DFT results

## TaVNiIr [Pmmm]
DFT (r2SCAN) results
mean interband ε2 from 800 to 2500 nm: 48